Calculated properties

Q: What does r2SCAN on r2SCAN+rVV10 geometries give for a C atom (in C5H9N2, which has no bond to the surface; bonded to H, C and N; one of 2 alike) of reacted 1,3-dimethylimidazol-2-ylidene (turned into C5H9N2 (with H from the slab, with no bond to the surface)) on Si(100)-(2×1) with every dimer capped by one OH and one H, the OH groups aligned on one side of the row (surface coverage 0.85 nm⁻²) (remark: other products may be lower)?
A: The Bader charge of C (ground state) is 0.42 e.

Q: What does transition-state theory on ωB97M-V//r2SCAN+rVV10 give for the reaction O-H* + SiH2I2 → O-SiH2I* + HI on methylated a-SiO2 representing SiOCH, with surface densities of 2.8 nm⁻² for Si-CH3 and 1.4 nm⁻² for OH (cell footprint 1.45 nm², gas pressure set to 10 Pa) (remark: r2SCAN+rVV10 missed its lab check on sticking probabilities; one patch of a glass that a learned potential made; the slab may have a lower form)?
A: The Arrhenius activation energy of the reaction from the adsorbed state (250 °C) is 0.91 eV, the log10 of the rate constant of the reaction from the adsorbed state in s⁻¹ (250 °C) is 2.4, the log10 of the reverse rate constant in s⁻¹ (250 °C) is -0.3 and the log10 of the reaction probability per collision (250 °C) is -9.3.

Q: What does HISS give for normal Zn-O bond near the interface of a-Al2O3 on a-InGaZn4O7 (0.2 Å into the amorphous Al2O3 from interface 1, total charge 0, reaction: Zn-O + H2O → Zn-OH + H-O) (remark: one path at one site in one model; not checked against measurements)?
A: The energy of the initial state relative to the neutral site alone and H2O in the gas is 0.67 eV, the energy of the transition state relative to the neutral site alone and H2O in the gas is 2.07 eV and the energy of the final state relative to the neutral site alone and H2O in the gas is 0.81 eV.

Task: estimate the PBEsol result for a vacancy on the nickel sublattice in B2 NiAl (remark: not checked against measurements).
Answer: change in formation energy at a hydrostatic volume change of -1.5% -53 meV, change in formation energy at a hydrostatic volume change of +1.5% 47 meV, change in formation energy at -2% biaxial strain in the (001) plane -43 meV, change in formation energy at +2% biaxial strain in the (001) plane 56 meV, change in formation energy at -1% strain under uniaxial stress along [100] -6 meV and change in formation energy at +1% strain under uniaxial stress along [100] 8 meV

Task: estimate the r2SCAN+rVV10//rev-vdW-DF2 result for the elementary step CCN* + * → C2* + N* on Ir(111) (remark: the same calculation in rev-vdW-DF2 missed its lab check).
Answer: activation barrier from the adsorbed reactant 2.39 eV

Task: estimate the HSE06 on r2SCAN+rVV10 geometries result for the 4-cation-layer free-standing (100) slab of α-PbO2-structured TiO2 (Pbcn) (indices defined for lattice constants 4.5, 5.5, 4.9 Å, nothing adsorbed) (remark: this method missed its lab check; the k-mesh can miss a band edge).
Answer: ionisation energy (from the bulk band edge, mean of both faces) 8.94 eV

Q: What does RPBE//r2SCAN+rVV10 give for the reaction Hf(hfac)* + F* + Hhfac(g) → Hf(hfac)2* + HF(g) at the added Hf atom (originally bonded to 6 F) on HfF4(100) with a single extra HfF4 formula unit (1.52 nm² surface cell) (remark: not checked against measurements)?
A: The reaction energy of the ligand's uptake is 0.53 eV.

Task: estimate the rev-vdW-DF2//r2SCAN+rVV10 result for the reaction In* + 3 F* + 3 H(Me2amd)(g) → In vacancy + In(Me2amd)3(g) + 3 HF(g) (Me2amd = N,N'-dimethylacetamidinate) at a top In atom (originally bonded to 3 O and 3 F) on fluorinated In2O3(111) surface of the bixbyite phase at a F coverage of 3.4 nm⁻² (1.78 nm² surface cell) (remark: r2SCAN+rVV10 missed its lab check on which materials etch).
Answer: overall reaction energy per atom removed 5.06 eV

Q: What does LDA give for Y-doped wurtzite GaN with Y on 33.3% of cation sites ((0001) film, equibiaxial strain -2%, one SQS realization (Ga32Y16N48), single polarization domain) (remark: not checked against measurements)?
A: The piezoelectric constant e33 is 1.38 C/m², the piezoelectric constant e31 is -0.80 C/m², the piezoelectric constant e15 is -0.59 C/m² and the piezoelectric constant e31,f of a clamped film is -1.53 C/m².

Task: estimate the HSE06 on r2SCAN geometries result for an H atom (of a hydroxyl; nearest O at 0.967 and 2.04 Å; its O has Zn at 2.11 Å (which has 4 O), In at 2.22 Å (4 O), In at 2.26 Å (7 O)) at interstitial H (charge -1; as a hydroxyl; nearest metals Ga at 2.4 Å, In at 2.5 Å, In at 2.6 Å, Zn at 2.7 Å and In at 3.0 Å) in non-crystalline In–Ga–Zn oxide with [In]:[Ga]:[Zn] = 2:1:1 (remark: such values missed their lab check, which had only other elements; a learned potential made the glass; it may ionize in a larger cell; metals trap two of the electrons, and in HSE06 such forms are almost never as stable as charge +1).
Answer: quadrupole coupling C_Q of ²H 0.291 MHz and field-gradient asymmetry η 0.04

Task: estimate the r2SCAN-D4/SMD//B3LYP-D4 result for the aqueous cleavage of the W-O bond of WO2(OH)-OWO2OH (a cluster model of WO3) by H2SO4 (3 further explicit waters, etchant at 1 mol/L, its parts already together, a path on which the metal first binds the new group) (remark: this method missed its lab check; includes the metal's uptake of water; the metal may hold too few waters; forms with a further bridge, which can be much lower, were left out).
Answer: Gibbs energy of the reactant complex relative to the separated reactants (25 °C) -8.4 kJ/mol, Gibbs energy of the first transition state relative to the separated reactants (W-O forms, 25 °C) 2.2 kJ/mol, Gibbs energy of the first intermediate relative to the separated reactants (with the bond whole and a new group other than water on the metal, 25 °C) -28.8 kJ/mol, Gibbs energy of the second transition state relative to the separated reactants (W-O forms, 25 °C) -7.9 kJ/mol, Gibbs energy of the second intermediate relative to the separated reactants (with the bond whole and a new group other than water on the metal, 25 °C) -19.1 kJ/mol and Gibbs energy of the third transition state relative to the separated reactants (W-O breaks, 25 °C) 13.8 kJ/mol

Task: estimate the rev-vdW-DF2 result for Rh(100) with one top-layer Rh atom replaced by Ag (remark: this method missed its lab check on pure metals).
Answer: substitution energy (Ag taken from solid Ag, Rh returned to solid Rh) -0.18 eV and segregation energy (from the like site 3.7 Å deep, negative if this site is favored) -1.26 eV

Task: estimate the r2SCAN ΔSCF on r2SCAN+rVV10 geometries result for a surface Al atom (bonded to 3 O, and to C of the adsorbate; 0.6 Å above the adsorbate-free surface's top heavy atom; one of 2 alike) beside reacted AlMe3 (split into CH3Al (on O) and 2 × CH3 (on Al)) on clean (0001) face of Al2O3 in the alpha phase (surface coverage 0.73 nm⁻²) (remark: its lab check passed, but had no case like this; other products may be lower).
Answer: core-level Al 2p3/2 binding-energy shift (relative to the substrate's own line) -1.13 eV, initial-state part of the Al 2p3/2 shift (relative to the substrate's own line) -1.41 eV and final-state (screening) part of the Al 2p3/2 shift (relative to the substrate's own line) 0.28 eV

Task: estimate the harmonic transition-state theory on rev-vdW-DF2 result for CH3CH2C* dissociation to CH3CHC* + H* on Si-terminated PtSi(011) (cell axes ordered b < a < c) (remark: this method missed its lab check on barriers; the surface itself rearranges).
Answer: log10 of the forward rate constant in s⁻¹ (200 °C) 5.9, log10 of the forward rate constant in s⁻¹ (300 °C) 7.1, log10 of the forward rate constant in s⁻¹ (400 °C) 7.9 and log10 of the backward rate constant in s⁻¹ (300 °C, per site at unit coverages) 3.9

Q: What does transition-state theory with Eckart tunneling on ωB97M-V//ωB97X-D3(BJ) give for the gas-phase reaction SiCl3(CH2CH2CH3) + Si(NH2)4 → SiCl2(NH2)(CH2CH2CH3) + SiCl(NH2)3 (second reactant: a molecular model of an amino group; surface modeled: silicon nitride) (remark: not checked against measurements; part of the path wasn't followed, so the barrier may be higher; another path may be far faster)?
A: The log10 of the reaction probability per collision (100 °C, high-pressure limit) is -15.6, the log10 of the reaction probability per collision (200 °C, high-pressure limit) is -13.7, the log10 of the reaction probability per collision (300 °C, high-pressure limit) is -12.5 and the log10 of the reaction probability per collision (400 °C, high-pressure limit) is -11.6.

Q: What does r2SCAN give for B on C's site next to F on C's site in 4H-SiC (P63mc) (4H polytype, charge +2, Cs symmetry, atom: the defect's F, with 1 Si as neighbours)?
A: The single-atom (Einstein) wavenumber (stiffest axis, with all other atoms held) is 310 cm-1, the single-atom (Einstein) wavenumber (middle axis, with all other atoms held) is 218 cm-1 and the single-atom (Einstein) wavenumber (softest axis, with all other atoms held) is 212 cm-1.

Q: What does optB88-vdW//r2SCAN+rVV10 give for the reaction Hf(NMe2)4 → Hf(NMe2)3* + NMe2* (Hf(NMe2)4 = tetrakis(dimethylamido)hafnium) at a full inhibitor layer of 3-hexyne (bound by hexyne → C6H9* + ½ H2; 3.3 per nm²) on bare Mo(110) (1.54 nm² cell) (remark: not checked against measurements; a structure isn't fully relaxed; from a constrained structure, not a true saddle)?
A: The transition-state energy (relative to the separated reactants) is 2.56 eV, the activation barrier (from the adsorbed state) is 3.48 eV and the shift of the transition-state energy by the inhibitor (inhibited less uninhibited surface, each at its best site) is 5.32 eV.

Task: estimate the r2SCAN+rVV10 result for a 6-atom indium cluster on oxygen-covered Ru(0001) (1/4 monolayer, hcp hollows, 2×2) (most favorable stacked or standing-up configuration) (remark: the slab's magnetism may be an artefact).
Answer: shortest In-In distance within the cluster 3.02 Å, shortest distance to a surface Ru atom 2.69 Å, net Bader charge on the cluster 1.86 e, net Hirshfeld spin moment on the cluster 0.0 μB and adhesion energy against the free cluster frozen in this shape (positive if bound) 10.98 eV

Task: estimate the PBE0-D3(BJ)//ωB97X-D3(BJ) result for the gas-phase dissociative electron attachment e⁻ + Sr(C5Me5)2 → Sr(C5Me5) + C5Me5⁻ (remark: not checked against measurements).
Answer: thermochemical threshold energy at 0 K 2.06 eV

Q: What does r2SCAN give for an O atom (bonded to 3 In and 1 Ga; to 2 In and 1 Ga without the defect; 2.98 Å from the defect) at an O vacancy (charge 0; the missing O was bonded to 3 In and 1 Ga; nearest metals In at 2.0 Å, In at 2.1 Å, In at 2.3 Å, Ga at 2.6 Å and In at 3.5 Å) in amorphous In-Ga-Zn oxide (In:Ga:Zn = 5:1:3) (remark: such values missed their lab check; a learned potential made the glass; it may ionize in a larger cell)?
A: The quadrupole coupling C_Q of ¹⁷O is -2.93 MHz and the field-gradient asymmetry η is 0.74.

Q: What does HISS give for an O vacancy with added Cl near the interface of amorphous SiO2 on amorphous InGaZnO4 (0.7 Å into the amorphous InGaZnO4 from interface 2) (remark: one site in one model; shallow levels aren't counted)?
A: The stable charge across the gap of amorphous InGaZnO4 is 1 e.

Task: estimate the ωB97M-V//ωB97X-D3(BJ) result for gaseous Zr(NH2)2(NMe2)2 (name: diamidobis(dimethylamido)zirconium) (remark: not checked against measurements; more diffuse functions might bind the anion more; the ion is at best metastable).
Answer: adiabatic electron affinity -0.51 eV and anion vertical detachment energy 0.18 eV

Task: estimate the r2SCAN result for the (0001) Si3N4 surface (No. 176) (β-Si3N4-type structure, 17.4 Å slab, relaxed in the 1×1 cell, cut between atomic planes 1.45 Å apart, with Si and N outermost on both sides, on one of the slab's two faces, for the N atom 0.46 Å below the outermost atom) (remark: may depend on the slab's thickness).
Answer: outward displacement from the bulk site 0.03 Å, lateral displacement from the bulk site 0.81 Å, Bader charge -2.23 e and shortest N-Si distance 1.744 Å

Q: What does r2SCAN give for the (334)[1-10] symmetric tilt grain boundary in C11b WSi2?
A: The shortest Si-Si distance is 2.37 Å, the shortest Si-W distance is 2.40 Å and the shortest W-W distance is 2.69 Å.